Crystal  Symmetry  System  Method  Shortest oxygen-ruthenium distance [angstrom]
Ru  P63/mmc  Si_Ru-O_i pair, 96-site supercell, 3.19 Å apart, sharing 2 host neighbours, O beside 4 Ru  DFT (r2SCAN)  1.88